Crystal, System, Functional, Remark, E(separated products) − E(separated reactants) [eV], "Reaction energy ΔE, separated reactants → adsorbed products (before desorption) [eV]", Desorption energy E_des (gaseous product) [eV]
"(0001)-oriented α-Al2O3 with a hydroxylated surface, 15.3 bridge-bonded OH per nm²", "reaction O-AlMe(OiPr)* + OH → O-Al(OH)(OiPr)* + Me (ligand's substitution by a radical; following O-H* + AlMe2(OiPr) → O-AlMe(OiPr)* + CH4; the grafted Al is bonded to one O and one OH of the surface), 1.37 nm² cell", ωB97M-V//r2SCAN+rVV10, not checked against measurements, -1.99, -2.27, 0.28